Calculated properties

Q: What does DFT-PBEsol give for the band of the symmetric Mo-C stretch of CH bonded to two C and Mo (one mode per cell) at the reacting site after the step aniline → NHPh* + H* (aniline dissociates at a bond to H) on bare Mo(110) (1.1 nm² cell) (remark: the product may have lower forms)?
A: The average interatomic distance in the bonds that stretch is 2.308 Å.

Q: What does r²SCAN+rVV10 give for HBr on C-type (bixbyite) Y₂O₃(111) after fluorination to 9.3 F per square nanometre (coverage 0.52 per nm², intact) (remark: partly dissociated, with a bond stretched by over 18%; one of several forms of this termination; at best metastable, as a reacted form is lower in r2SCAN+rVV10; a bond of the surface opens)?
A: The net QTAIM charge of the adsorbate is -0.06 e and the adsorption-induced change in vacuum level, ΔE_vac is 0.31 eV.

Task: estimate the r²SCAN+rVV10 result for the etch step (*O)3Si(NH2) + HF(g) → (*O)3SiF + NH3(g) (HF replacing NH2) on (101) face of α-cristobalite SiO₂ carrying 4.9 NH₂ per nm² (1.63 nm² cell) (remark: this method missed its lab check on barriers; the surface is metastable, as it has a lower form).
Answer: barrier height ΔE‡ above the adsorbed pre-reaction complex 0.91 eV, E(TS) − E(separated reactants) 0.22 eV and activation energy of the reverse reaction starting from the adsorbed products 1.30 eV

Task: estimate the DD-PBE0 on HSE06 geometries result for the B_Ga-Ga_As complex in gallium(III) arsenide (charge +1, spin 1/2, about Cs symmetry, nucleus: As with 4 Ga at 2.44 to 2.47 Å, 4.04 Å from the atom with the most spin, mean of 2 alike) (remark: probably depends on the cell's size; the isotropic part lacks core polarization).
Answer: Fermi contact hyperfine constant of ⁷⁵As 34.3 MHz and ⁷⁵As anisotropic HFCC (A∥ − A_iso)/2 25.4 MHz

Task: estimate the r²SCAN on r²SCAN+rVV10 geometries result for one H2O molecule in borosilicate glass with an atomic ratio B:Si = 4:15 (modeled as Si₃₀B₈O₇₂) (at one cell's bottleneck, in a ring of 6 Si, 4 B and 10 O atoms, centred 1.55 Å from the nearest atom of the undisturbed glass, closest contact H to O 1.86 Å) (remark: not checked against measurements; the glass is a bond-switching model; a lower path may be missing).
Answer: E_TS − E_gas for permeation (TS: highest point of the easiest path through the glass, gas: free-gas reference state) 0.31 eV and diffusion barrier (highest point on the lowest-barrier path through the glass, relative to the lowest-energy site) 0.95 eV

Q: What does HSE06 at r²SCAN's lattice give for Mg on Si's site next to P on C's site in 4H-SiC (P63mc) (4H polytype, charge +1, nearly C3v symmetry, local vibrational mode: the 3rd highest of 3, mostly of atoms other than the defect's Mg, 2-fold degenerate, in a phonon gap) (remark: its lab check passed, but had no case like this; the ground state's spin is unsure)?
A: The ω_harm (96-site cell, 1 k-point) is 702 1/cm.

Q: What does TASK on r²SCAN geometries give for Si (Fd-3m) substitutionally doped with 1.5×10²¹ cm⁻³ Se (3.12 at.%) (periodic array of neutral dopants, at the undoped r2SCAN lattice, no spin-orbit coupling) (remark: not checked against measurements; its carriers are neither clearly free nor bound)?
A: The doping-induced valence band edge shift (aligned at the host cores) is -0.205 eV, the retained spectral weight at the valence band maximum (VBM) is 94 % and the fraction of the valence band edge state on selenium is 3.9 %.

Task: estimate the HSE06 ΔSCF on r²SCAN+rVV10 geometries result for a Zn atom (bonded to 2 O of the surface) of the adsorbed product of the step O-H* + O-ZnEt* → (O)2Zn* + C2H6 (earlier: ZnEt2 binds at O-H and loses Et as C2H6) on hydroxylated m-HfO₂(1̄11) slab with 2.3 singly coordinated and 2.3 bridge-bonded OH groups per nm² of surface (coverage 0.76 per nm²) (remark: not checked against measurements; the product may have lower forms).
Answer: ΔE_B(Zn 2p3/2) relative to Zn bonded to 2 C in gas-phase DEZ -0.31 eV

Task: estimate the PBEsol ΔSCF on r²SCAN+rVV10 geometries result for a surface Al atom (bonded to 3 N, and to I of the adsorbate; level with the adsorbate-free surface's top heavy atom) beside intact adsorbed SiH2I2 on bare AlN(10-10) (coverage 1.08 per nm²) (remark: its lab check passed, but had no case like this; at best metastable, as a reacted form is lower).
Answer: Al 2p3/2 binding energy shift relative to the substrate peak 0.40 eV

Task: estimate the HSE06 ΔSCF on r²SCAN geometries result for the Al_Zr-Cl_O complex in baddeleyite (zirconium dioxide) (charge 0, on the O site with 3 Zr at 2.05 to 2.16 Å, atom: Cl with 1 Al at 2.30 Å, 2 Zr at 2.50 to 2.53 Å and 7 O at 2.71 to 2.96 Å, part of the defect) (remark: such values missed their lab check, which had only other elements).
Answer: Cl 2p core-level shift with respect to Cl_O in the +1 charge state -0.44 eV

Task: estimate the r²SCAN+rVV10//rev-vdW-DF2 result for the reaction Ru(CH2CHCHCH2)(PhEt)* → Ru(CH2CHCHCH)(PhEt)* + H* on Ru(0001) precovered with 7.5 CO per nm² (1.59 nm² cell, PhEt: ethylbenzene) (remark: the same calculation in rev-vdW-DF2 missed its lab check on clean surfaces' barriers; an adsorbate's ring lies on the surface, and has nearly left its metal; an adsorbed state may be short-lived).
Answer: activation barrier relative to the adsorbed reactant 0.54 eV

Task: estimate the rev-vdW-DF2 result for subsurface interstitial O under the stepped Rh(211) surface (1.4 O atoms/nm², most stable site 2.15 to 4.3 Å deep) (remark: this method missed its lab check on pure metals).
Answer: absorption energy (μ_O = E(H₂O) − E(H₂), gas-phase references, exothermic negative) 3.30 eV and ΔE relative to on-surface O 3.35 eV

Q: What does RPBE//r²SCAN+rVV10 give for the ligand transfer F* + SiCl4 → Cl* + SiFCl3, which hands Cl to a top Mg atom (originally bonded to 5 F) on (110) facet of MgF₂ (1.58 nm² cell) (remark: not checked against measurements; the ligand ends on another atom)?
A: The energy change of reaction, separated reactants to products after desorption is 0.07 eV and the product desorption energy is -0.81 eV.

Task: estimate the rev-vdW-DF2 result for Ni(iPr-amd) adsorbed on Ni/Si-terminated NiSi(010) (axes b < a < c) (iPr-amd: N,N'-diisopropylacetamidinate).
Answer: net atoms-in-molecules (AIM) charge of the adsorbate -0.81 e, adsorption-induced work function change at a coverage of one adsorbate per 1.73 nm² -1.06 eV and highest-frequency harmonic mode of the adsorbate 3131 1/cm

Task: estimate the PBEsol ΔSCF on r²SCAN+rVV10 geometries result for an I atom (bonded to 2 Ga of the surface) of reacted SiH2I2 (split into SiH2 (on O) and 2 × I (on Ga)) on bare β-Ga2O3(010) (coverage 0.73 per nm²) (remark: its lab check passed, but had no case like this; the surface is metastable, as it has a lower form; other products may be lower).
Answer: E_B(I 3d5/2) (adsorbate-free surface E_vac = 0, calibrated to one experimental line) 626.16 eV

Task: estimate the harmonic transition-state theory on r²SCAN+rVV10//rev-vdW-DF2 result for the reaction Ti(CH3)Cl3* → Ti(CH3)Cl2* + Cl* on Si-terminated C54-TiSi2(111) precovered with 8.8 CH3 per nm² (1.36 nm² cell) (remark: the same calculation in rev-vdW-DF2 missed its lab check on clean surfaces' barriers; the surface itself rearranges; an adsorbed state may be short-lived; it may split as it lands; the barrier may be too high, as the path starts above the reactants' lowest state; the layer rearranges into a higher form than its reference, and a lower one may exist; may include a further rebuilding of the surface; may be too fast, as any rise to the separated fragments isn't counted).
Answer: log₁₀ of the forward rate constant k_f (s⁻¹) at 200 °C -10.4, log₁₀ of the forward rate constant k_f (s⁻¹) at 300 °C -6.7 and log₁₀ of the forward rate constant k_f (s⁻¹) at 400 °C -4.0

Q: What does BEEF-vdW on rev-vdW-DF2 geometries give for an ordered monolayer of the phosphonic acid C12H27O3P (R-PO(OH)2 → RPO3H* + ½ H2, R = dodecyl) on uncoated TiC(100) substrate (4.29 molecules per nm², 2 per cell) (remark: not checked against measurements)?
A: The per-molecule reaction energy ΔE_r (from the uncoated surface and gaseous reactant, ΔE_r < 0 favorable) is -2.14 eV and the work function Φ of the uncoated substrate is 4.65 eV.

Q: What does DFT-HSE06 give for Cuᵢ in silicon (charge 0, spin 1/2, about Td symmetry, nucleus: Cu with 10 Si at 2.42 to 2.76 Å, part of the defect and with the most spin) (remark: not checked against measurements; probably depends on the cell's size)?
A: The e²Qq/h for ⁶³Cu is 0.00 MHz.

Task: estimate the r²SCAN+rVV10 result for the band of the Ge-Cl stretch of Cl bonded to Ge (9 modes per cell) on chlorine-terminated germanium (111) with one chlorine atom on every surface atom (1.2 nm² cell).
Answer: average interatomic distance in the bonds that stretch 2.156 Å and longitudinal Cartesian force constant between the bonded atoms 13.4 eV/Å²

Q: What does BEEF-vdW on rev-vdW-DF2 geometries give for an ordered monolayer of the amine C18H39N (R-NH2 → RNH2*, R = octadecyl) on bare CoSi2(111), ending in a Si-Co-Si trilayer (remark: not checked against measurements; a small difference, which magnifies errors; at one density or more, not every molecule is bonded to the surface)?
A: The grafting energy per additional molecule between grafting densities of 3.28 and 4.10 nm⁻² (negative = favourable) is -0.9 eV and the grafting energy per additional molecule between grafting densities of 4.10 and 5.47 nm⁻² (negative = favourable) is 5.5 eV.

Q: What does rev-vdW-DF2 on r²SCAN+rVV10 geometries give for one triplet O2 molecule in Al₂O₃ in non-crystalline form (at one cell's lowest site, centred 1.65 Å from the nearest atom of the undisturbed glass, closest contact O to Al 2.55 Å) (remark: not checked against measurements; a learned potential made the glass; bonds of the glass change; the search can miss sites where the gas takes an electron or reacts)?
A: The dissolution energy (referenced to the free gas, negative if favorable) is 0.75 eV.

Task: estimate the DD-r²SCAN result for Mg_Al in rhombohedral perovskite LAO (net spin 3 μB at charge +2 and 2 μB at charge +1) (remark: such values missed their lab check).
Answer: effective phonon frequency ħΩ for charge state +2 in the +2/+1 configuration coordinate diagram 29 meV, relaxation energy in charge state +1, from the equilibrium geometry of charge state +2 1.42 eV, HR factor, q = +1, starting at the q = +2 geometry 36, effective phonon frequency ħΩ for charge state +1 in the +2/+1 configuration coordinate diagram 35 meV and emission FWHM at 0 K for electron capture in charge state +2 0.63 eV

Q: What does HSE06 on r²SCAN+rVV10 geometries give for wurtzite-type GaN with zinc substituted on 37.5% and molybdenum on 12.5% of the cation sites (stress-free, one quasi-random Ga24Zn18Mo6N48 cell, lowest unconstrained path found for polarization reversal in 48 formula units) (remark: not checked against measurements; a structure wasn't relaxed in its final electronic state; a structure has almost no gap, so the k-mesh may be too coarse; sensitive to the k-mesh or electronic state)?
A: The polarization switching barrier is 62.8 meV per formula unit.

Task: estimate the LAK on r²SCAN geometries result for an O atom (bonded to 3 In and 1 Zn; 3.71 Å from the defect) at an O vacancy holding one H (charge +1; as H on metal; the missing O was bonded to 3 In and 1 Zn; nearest metals In at 2.0 Å, Zn at 2.2 Å, In at 2.2 Å, In at 2.7 Å and Zn at 3.3 Å) in amorphous In-Zn mixed oxide with a molar In-to-Zn ratio of 2:1 (remark: such values missed their lab check; a learned potential made the glass).
Answer: ¹⁷O QCC (C_Q) 3.02 MHz

Q: What does HSE06 on r²SCAN geometries give for an O atom (bonded to 2 In and 1 Ga; to 2 In and 2 Ga without the defect; 2.90 Å from the defect) at interstitial H (charge -1; as a hydroxyl; nearest metals Zn at 2.2 Å, Zn at 2.4 Å, Zn at 2.5 Å, In at 3.0 Å and In at 3.1 Å) in non-crystalline In–Ga–Zn oxide with [In]:[Ga]:[Zn] = 3:2:1 (remark: such values missed their lab check; a learned potential made the glass; the structure isn't a minimum in HSE06; it may ionize in a larger cell; metals trap two of the electrons, and in HSE06 such forms are almost never as stable as charge +1)?
A: The ¹⁷O QCC (C_Q) is 4.73 MHz.

Q: What does LAK on r²SCAN geometries give for an In atom (bonded to 6 O; 2.78 Å from the defect) at interstitial H (charge +1; as a hydroxyl; nearest metals In at 2.6 Å, In at 2.6 Å, In at 2.6 Å, In at 2.7 Å and In at 2.8 Å) in am-In₂O₃ (remark: such values missed their lab check, which had only other elements; a learned potential made the glass)?
A: The ¹¹⁵In nuclear quadrupole coupling constant (C_Q) is -241 MHz.

Q: What does RPBE on r²SCAN+rVV10 geometries give for a capacitor at V = 0 (film: wurtzite Al₀.₈₆Sc₀.₁₄N (0001), both electrodes: NbN (111) with Nb termination) (8 cation planes thick, ordered alloy with zigzag chains of the rarer cation, rock-salt NbN strained to fit the film, abrupt single-domain model) (remark: the same calculation in r2SCAN+rVV10 missed its lab check; includes any change in the interface's bonding)?
A: The Δφ_Bn on switching P from pointing toward the electrode to pointing away from it is -0.94 eV.

Task: estimate the ωB97M-V//r²SCAN+rVV10 result for Pt(MeCp)Me3 adsorbed on bare hexagonal La2O3(0001) (coverage 0.83 per nm², intact) (remark: not checked against measurements).
Answer: E_ads (negative for stable adsorption) -0.83 eV

Q: What does DFT-r2SCAN give for an O atom (bonded to 2 Ga and 1 Zn; 3.98 Å from the defect) at an O vacancy (charge +2; the missing O was bonded to 2 Ga and 1 Zn; nearest metals Zn at 2.2 Å, Ga at 2.4 Å, Ga at 2.9 Å, Zn at 3.3 Å and Ga at 3.3 Å) in amorphous Ga-Zn oxide (Ga:Zn = 5:1) (remark: such values missed their lab check; a learned potential made the glass; includes a lasting rearrangement of the glass)?
A: The ¹⁷O QCC (C_Q) is 4.65 MHz and the quadrupolar asymmetry parameter η_Q is 0.86.

Task: estimate the DFT-PBEsol result for N diffusion along the coincidence interface of Mo(110) with N-terminated wurtzite AlN(000-1) (matched at 6:5 surface cells, rotated by 19.5°, AlN strained by 1.4% and -0.6%) (remark: the same calculation in r2SCAN missed its lab check; an idealized interface).
Answer: E_seg relative to the most stable bulk Mo site (negative = bound) -1.42 eV

Q: What does r²SCAN+rVV10//rev-vdW-DF2 give for *CH₂CF₂ → *CHCF₂ + *H over Ir(100) (remark: not checked against measurements)?
A: The ΔE of reaction with adsorbates at infinite separation is -0.33 eV.

Q: What does HSE06 on r²SCAN geometries give for the Al primary knock-on atom (PKA) in aluminum arsenide (F4̄3m, cubic) (bonded to 4 As, 144-atom cell at 0 K, kicked along [0.34 0.92 -1], 49° from pointing at a bonded neighbour, on a line that passes 1.0 Å from the Al atom 3.9 Å ahead, one trajectory after a recoil of 9.95 eV) (remark: not checked against measurements)?
A: The stored defect energy after relaxation is 5.48 eV.